## LiMoRuIn (space group F-43m, No. 216)
r2SCAN+rVV10 results
ρ_calc: 8.87 g cm⁻³
decomposition energy (negative if stable): 138 meV atom⁻¹
atomization energy per atom: 4.30 eV atom⁻¹
total density of states (TDOS) at EF: 0.05 per eV per atom

## KVO2 (space group C2/m, No. 12)
r2SCAN+U results
ρ_calc: 4.10 g cm⁻³
decomposition energy (negative if stable): 34 meV atom⁻¹

## rocksalt PdH
r²SCAN results
ρ_calc: 10.33 g cm⁻³
atomization energy per atom: 3.27 eV atom⁻¹
total density of states (TDOS) at EF: 0.225 per eV per atom
experiment: cohesive energy = 3.29 eV per atom

## Rb10Cu2Cd3Sn3Sb2 (space group Cmcm)
r²SCAN results
ρ_calc: 4.04 g cm⁻³
decomposition energy (negative if stable): 55 meV atom⁻¹
atomization energy per atom: 1.97 eV atom⁻¹

## Mg2InSbTe2 (space group R3m, No. 160)
r2SCAN+rVV10 results
ρ_calc: 4.66 g cm⁻³
decomposition energy (negative if stable): 93 meV atom⁻¹
atomization energy per atom: 3.01 eV atom⁻¹

## alpha-AgVO3
r2SCAN+rVV10 results
ρ_calc: 4.94 g cm⁻³
atomization energy per atom: 5.19 eV atom⁻¹
experiment: AgVO3 (orthorhombic): density = 5200 kg/m³

## LiAuGe2Cl6 (space group R-3, No. 148)
r²SCAN results
ρ_calc: 3.34 g cm⁻³
atomization energy per atom: 3.12 eV atom⁻¹

## RuPt (space group P4/nmm, No. 129)
r²SCAN results
ρ_calc: 17.09 g cm⁻³
decomposition energy (negative if stable): -10 meV atom⁻¹
atomization energy per atom: 6.03 eV atom⁻¹
total density of states (TDOS) at EF: 0.84 per eV per atom

## W3TeSe4S (space group Cm)
r2SCAN+rVV10 results
ρ_calc: 8.91 g cm⁻³
decomposition energy (negative if stable): 22 meV atom⁻¹
atomization energy per atom: 5.18 eV atom⁻¹

## Zn2SiTe4 (space group I-4, No. 82)
r²SCAN results
ρ_calc: 5.33 g cm⁻³
decomposition energy (negative if stable): 24 meV atom⁻¹
atomization energy per atom: 2.73 eV atom⁻¹

## ScSbS3 (space group Pnma)
r2SCAN+D4 results
ρ_calc: 3.79 g cm⁻³
decomposition energy (negative if stable): 1 meV atom⁻¹

## TiNb2Te6 (space group P-31m, No. 162)
r2SCAN+rVV10 results
ρ_calc: 6.78 g cm⁻³
decomposition energy (negative if stable): 33 meV atom⁻¹
atomization energy per atom: 4.30 eV atom⁻¹
total density of states (TDOS) at EF: 0.66 per eV per atom